* (0001) face of ruthenium with 25% of its hcp hollows filled by oxygen in a 2×2 superstructure, surface Ru atom (bonded to H and 9 Ru, and to Si of the adsorbate; 1.2 Å below the adsorbate-free surface's top heavy atom) beside intact adsorbed SiH3(NiPr2), coverage 0.99 per nm²: r²SCAN on r²SCAN+rVV10 geometries (remark: at best metastable, as a reacted form is lower) ground-state Bader charge of Ru -0.01 e, Bader charge of Ru with the core hole (hole charge included) -0.30 e